{"compound": "ethylenediamine-mediated aqueous-phase reaction of H2O with the silicon cluster model Si(SiH3)2(OH)-SiH3 that breaks the Si–Si bond", "system": "plus 3 explicit H2O, etchant conc. 1 M, proceeding associatively", "method": "LC-ωPBE-D3(BJ)/SMD//B3LYP-D4", "remark": "this method missed its lab check", "Gibbs energy barrier at 25 °C (largest rise from the reactants or any minimum reached first) [kJ/mol]": 47.1, "log10 of the Eyring rate per bond in s⁻¹ (25 °C, 1 mol/L of etchant)": 4.5}
{"compound": "amorphous HfO2 surface bearing 6.7 OH groups per nm²", "system": "reaction Ru(tmm)(CO)3 → Ru(tmm)(CO)2* + CO (Ru(tmm)(CO)3 = tricarbonyl(trimethylenemethane)ruthenium) at a full inhibitor layer of acetylacetone (enol) (bound by Hacac + OH* → C5H7O2* + H2O; 3.3 per nm²), supercell area 1.19 nm², p_gas = 10 Pa", "method": "transition-state theory on HSE06-D3(BJ)//r2SCAN+rVV10", "remark": "not checked against measurements; from a constrained structure, not a true saddle; one patch of a glass that a learned potential made; the final products' energy is unknown; with estimated vibrations", "log10 of the net rate per site in s⁻¹, ignoring competing reactions (150 °C)": -45.5, "log10 of the net rate per site in s⁻¹, ignoring competing reactions (250 °C)": -36.9, "log10 of the net rate per site in s⁻¹, ignoring competing reactions (350 °C)": -31.0}
{"compound": "amorphous SiO2 with 4.1 OH per nm²", "system": "reaction O-H* + Hf(NMe2)4 → O-Hf(NMe2)3* + HNMe2 (Hf(NMe2)4 = tetrakis(dimethylamido)hafnium) at a full inhibitor layer of 2,2,6,6-tetramethyl-3,5-heptanedione (enol) (bound by Hthd + OH* → C11H19O2* + H2O; 1.4 per nm²), 1.45 nm² cell", "method": "ωB97M-V//r2SCAN+rVV10", "remark": "not checked against measurements; one patch of a glass that a learned potential made; the reference layer relaxed to a lower form; the slab has a lower form", "reaction energy (from the separated reactants to the adsorbed products) [eV]": -0.97, "reaction energy (from the separated reactants to the separated products) [eV]": -0.92}
{"compound": "reaction Mo(C6H6)* + O* → Mo* + cyclo[CH(O)CHCHCHCHCH]* on Mo(321)", "method": "rev-vdW-DF2", "remark": "this method missed its lab check; the barrier may be far too high, as the path may not begin at the reactant's lowest pose; only an estimate, as no saddle converged", "activation barrier from the separately adsorbed reactants [eV]": 2.56}
{"compound": "hydroxylated α-Al2O3(0001), with 15.3 bridging OH per nm²", "system": "gain peak (mostly the bend of OH bonded to two Al and Hf) in the infrared difference spectrum (after less before, reacting groups only, field normal to the surface, 20 cm-1 line width) of the step O-H* + Hf(MeCp)2Me(OMe) → O-Hf(MeCp)2(OMe)* + CH4, 1.4 nm² cell", "method": "r2SCAN+rVV10", "remark": "not checked against measurements; the product may have lower forms", "infrared intensity gained (per cell, as that of one line of the same height) [km/mol]": 35}
{"compound": "decomposition of surface-bound NH3 to surface-bound NH2 and H on Rh(111) with 6.0 coadsorbed N atoms per nm²", "system": "supercell area of 1.01 nm²", "method": "rev-vdW-DF2", "remark": "not checked against measurements; the layer rearranges into a lower form than its reference; the layer has a lower arrangement that the search missed", "reaction energy (each species adsorbed separately) [eV]": 0.75}
{"compound": "MgO:Be (rock salt, 1 Be_Mg in 16 f.u.)", "system": "(001) film at +1% biaxial strain, space group Cm, pseudocubic axes a ≤ b, single domain at 0 K and fixed strain", "method": "r2SCAN+rVV10 with PBEsol's Born charges and ε∞", "remark": "not checked against measurements; r2SCAN+rVV10 misses the rise in permittivity seen in real (Be,Mg)O films", "permittivity between fields of ±1 MV/cm (normal to the film)": 9.13, "polarization induced by 1 MV/cm (normal to the film) [μC/cm²]": 0.72, "energy density stored at 1 MV/cm (normal to the film) [J/cm³]": 0.36}
{"compound": "bare Ru(0001)", "system": "Br atom (bonded to Hf, and to 3 Ru of the surface; one of 2 alike) of intact adsorbed HfBr4, coverage 0.99 per nm²", "method": "RPBE ΔSCF on r2SCAN+rVV10 geometries", "remark": "its lab check passed, but had no case like this", "core-level Br 3d5/2 binding energy (from the Fermi level, calibrated to one measured line) [eV]": 69.75}
{"compound": "gas-phase reaction Ta(NtBu)(NEtMe)3 + HF → Ta(NtBu)F(NEtMe)2 + HNEtMe", "method": "PBE0-D3(BJ)", "magnitude of the transition state's imaginary frequency [cm-1]": 180, "F-H distance in the transition state (breaking bond) [Å]": 1.067, "Ta-N distance in the transition state (breaking bond) [Å]": 2.130, "N-H distance in the transition state (forming bond) [Å]": 1.378, "Ta-F distance in the transition state (forming bond) [Å]": 2.740}
{"compound": "Hf-substituted perovskite SrTiO3 (1 Hf on Ti sites per 4 formula units)", "system": "(110)-oriented film under +2% biaxial strain, space group P1, pseudocubic setting with a ≤ b", "method": "PBEsol on r2SCAN+rVV10 geometries", "remark": "this method missed its lab check; for one orientation of the dopants", "optical permittivity along a": 5.50, "optical permittivity along b": 5.48, "optical permittivity along c": 5.34}
{"compound": "CaF2", "space_group": "Fm-3m", "system": "fluorite-type structure, in tension along [110], other stresses relaxed", "method": "r²SCAN", "remark": "past the first instability in r2SCAN", "distance between the Ca-F neighbours that the load stretches most (at 27.5% tensile strain) [Å]": 2.786, "distance between the Ca-F neighbours that the load stretches most (at 30% tensile strain) [Å]": 2.831, "distance between the Ca-F neighbours that the load stretches most (at 32.5% tensile strain) [Å]": 2.878}
{"compound": "O2 on bare NiSi(010), Miller indices referred to the Pnma cell with b as the short axis", "system": "molecularly adsorbed at 0.89 per nm²", "method": "r2SCAN+rVV10", "remark": "the thin slab distorts; the surface is metastable, as it has a lower form; at best metastable, as a reacted form is lower in r2SCAN+rVV10", "net Bader charge on the adsorbate [e]": -1.68, "work function change on adsorption [eV]": 0.44, "magnitude of the adsorbate's Hirshfeld spin moment [μB]": 0.00}
{"compound": "an O vacancy in amorphous In-Ga-Zn oxide (In:Ga:Zn = 1:2:1)", "system": "171-atom sample no. 8, Fermi level at the conduction band minimum, against ½O2", "method": "r²SCAN", "remark": "a learned potential made the glass; not checked against measurements; corrected for the glass's own relaxation", "formation energy at the most stable site (charge +2) [eV]": 2.46}
{"compound": "wurtzite GaN with Be on 8.33% of the cation sites and Sn on 8.33% of the cation sites", "system": "stress-free, one quasi-random Ga40Be4Sn4N48 cell, single domain", "method": "DFT-LDA", "remark": "not checked against measurements", "piezoelectric constant e33 [C/m²]": 0.85, "piezoelectric constant e31 [C/m²]": -0.48, "piezoelectric constant e15 [C/m²]": -0.32, "piezoelectric constant e31,f of a clamped film [C/m²]": -0.70}
{"compound": "decomposition of adsorbed CHCHCC to adsorbed C2H2 and adsorbed C2 on Al/Ir-terminated IrAl(110)", "method": "optB88-vdW//rev-vdW-DF2", "remark": "not checked against measurements", "reaction energy (each species adsorbed separately) [eV]": -0.17}
{"compound": "the reaction TiCpCl3* + AlCl2* → TiCpCl2* + AlCl3* on Al-terminated γ-TiAl(110)", "method": "r2SCAN+rVV10//rev-vdW-DF2", "remark": "the same calculation in rev-vdW-DF2 missed its lab check; the energy of spin polarization is rev-vdW-DF2's; the program warned about an electronic state; the saddle is only one stage's, and another may be higher; a lower minimum lies just before the saddle; DFT didn't follow the whole path; the slab's lower magnetic state isn't used", "activation barrier from the separately adsorbed reactants [eV]": 0.14}
{"compound": "gaseous AsHF2", "system": "name: difluoroarsine", "method": "ωB97M-V without VV10//ωB97X-D3(BJ)", "remark": "not checked against measurements", "mean static electronic polarizability [Å³]": 4.63}
{"compound": "transformation of surface-bound Ti(NH)Br4 into surface-bound Ti(HBr)NBr3 on the nitrogen/titanium-terminated (100) face of TiN", "method": "optB88-vdW//rev-vdW-DF2", "remark": "the same calculation in rev-vdW-DF2 missed its lab check; no saddle was found on the path", "energy of the proposed path's top above the adsorbed reactant [eV]": 1.41}
{"compound": "atomic N adsorbed on Si0.5Ge0.5(100)-(2×1), with one H on each dimer atom", "system": "coverage of 0.82 nm⁻²", "method": "rev-vdW-DF2//r2SCAN+rVV10", "remark": "not checked against measurements; one random arrangement of the alloy; at best metastable, as a reacted form is lower in r2SCAN+rVV10; a bond of the surface opens", "adsorption energy (negative if bound) [eV]": -4.55, "adsorption energy (against half a free N2 molecule) [eV]": 0.60}
{"compound": "non-crystalline In–Ga–Zn oxide with [In]:[Ga]:[Zn] = 2:1:1", "system": "O atom (bonded to 3 In; 2.67 Å from the defect) at interstitial H (charge -1; as H on metal; nearest metals In at 1.8 Å, In at 1.9 Å, Ga at 2.8 Å, In at 3.4 Å and Ga at 3.5 Å)", "method": "LAK on r2SCAN geometries", "remark": "such values missed their lab check; a learned potential made the glass; usually not the lowest form at this charge", "quadrupole coupling C_Q of ¹⁷O [MHz]": 4.33}
{"compound": "H_i in the interfacial region of SiO2 on Si(111)", "system": "2.5 Å on the Si side of interface 2, coordinated by 2 Si at charge +1 and by 1 Si at charge -1", "method": "HSE", "remark": "one site in one model", "net spin moment (charge state 0) [μB]": 1, "length of the H atom's shortest bond, to Si (charge state 0) [Å]": 1.672, "intrinsic atomic orbital (IAO) charge of the H atom (charge state 0) [e]": -0.09, "largest Hirshfeld spin of one atom, on Si (charge state 0) [μB]": 0.30}
{"compound": "displacement of 4 H2O from [Cu(H2O)6]²⁺(aq) by C4H13N3(aq) to form [Cu(C4H13N3)(H2O)2]²⁺(aq)", "system": "ligand, in any protonation state: diethylenetriamine", "method": "ωB97M-V/C-PCM//B3LYP-D4 with no outer waters", "remark": "the same calculation in ωB97M-V/SMD missed its lab check", "log10 of the binding constant at 25 °C": 31.3}
{"compound": "clean W(110) vs. a-Si3N4 bearing 4.3 NH2/nm² and 4.3 NH/nm²", "system": "initial uptake of tetrakis(dimethylamido)hafnium after the inhibitor acetylacetone (enol) (100 Pa; a full layer wherever it stays), precursor pressure at the surface 10 Pa", "method": "transition-state theory on r2SCAN+rVV10 (no better than guessing on published processes)", "remark": "this method missed its lab check on sticking probabilities; first steps on ideal surfaces, not a film's selectivity; one patch of a glass that a learned potential made; the slab has a lower form; this approach missed its lab check on selectivity; uptake on W(110) may be too high", "log10 of the uptake rate on W(110) over that on Si3N4 (150 °C)": -20.6, "log10 of the uptake rate on W(110) over that on Si3N4 (250 °C)": -17.0, "log10 of the uptake rate on W(110) over that on Si3N4 (350 °C)": -14.4}
{"compound": "an extra Li atom in amorphous SiOₓ with x = 1.5", "system": "charge +1, mean over cells", "method": "HSE06 on r2SCAN geometries", "remark": "not checked against measurements; the glass is a bond-switching model", "barrier to migrate 10 Å from its lowest site [eV]": 0.63}